Calculated properties

Formula; Space group; Theory; CBM effective mass [m₀]
Ra3In2MoO9; #164; r2SCAN meta-GGA; 2.60
NbOsSb; F-43m; r2SCAN meta-GGA; 0.32
YbHf(PO4)2; #12; r2SCAN meta-GGA; 1.10
C24H10N2Na2O18Zn4; #12; r2SCAN+rVV10; 17.00